Computed values

V_O defect in the interface region of Al₂O₃ on In₀.₅Ga₀.₅As(110) (0.3 Å into the amorphous Al2O3 from interface 1, the upper (110) face of In0.5Ga0.5As against Al2O3, at a site bonded to 2 Al + 1 Ga) was studied in TASK (remark: one site in one model; one charge is only metastable; includes a wider rearrangement of the stack; the carrier is trapped on other atoms nearby; not converged with the cell's size; the same calculation in HSE06 missed its lab check), where its defect transition level (+1/0) above E_V of In₀.₅Ga₀.₅As equals -0.21 eV.